Computed values

monoclinic Sr3NbV2O9 (No. 3)
functional: r2SCAN+U shifted to the HSE06 gap
calculated onset above band gap: 0.04 eV
onset of direct absorption at 10 per μm: 1.80 eV
direct absorption at 589 nm: 43 per μm
efficiency of an ideal solar cell 0.5 μm thick by direct absorption: 27.2 %